formula, symmetry, system, method, softest optical mode frequency at q = 0 (negative if unstable) [cm^-1]
ordered Si0.5Ge0.5, "Pmma, no. 51", +2% (010) biaxial strain, GFN1-xTB (tight binding), 89.16